hafnon (HfSiO<sub>4</sub>), Hf-site Ni, charge 0, spin 1, about C1 symmetry, nucleus: Ni with 6 O at 2.02 to 2.21 Å, part of the defect and with the most spin / PBEsol on HSE06 geometries (remark: not checked against measurements) / quadrupole coupling eQVzz/h of ⁶¹Ni: 8.21 MHz
monoclinic ZrO<sub>2</sub>, Zr-site Ni, charge -1, spin 1/2, about C1 symmetry, nucleus: Ni with 6 O at 1.86 to 2.19 Å, part of the defect and with the most spin / r2SCAN on HSE06 geometries (remark: not checked against measurements) / quadrupole coupling eQVzz/h of ⁶¹Ni: -28.0 MHz